compound, symmetry, method, result
Cs2TlScF6, Fm-3m, DFT (r2SCAN), n(Cs 5p) per atom summed over filled states 5.9; VBM-referenced center of mass of the occupied Cs 5p partial DOS -6.40 eV; n(Tl 6s) per atom summed over filled states 1.8; VBM-referenced center of mass of the occupied Tl 6s partial DOS -1.88 eV; n(Tl 6p) per atom summed over filled states 0.5; VBM-referenced center of mass of the occupied Tl 6p partial DOS -3.81 eV
AuSbOSe, P2_1, DFT (r2SCAN), n(Au 5d) per atom summed over filled states 9.6; VBM-referenced center of mass of the occupied Au 5d partial DOS -2.91 eV; n(Sb 5s) per atom summed over filled states 1.7; VBM-referenced center of mass of the occupied Sb 5s partial DOS -7.60 eV; n(Sb 5p) per atom summed over filled states 1.8; VBM-referenced center of mass of the occupied Sb 5p partial DOS -4.00 eV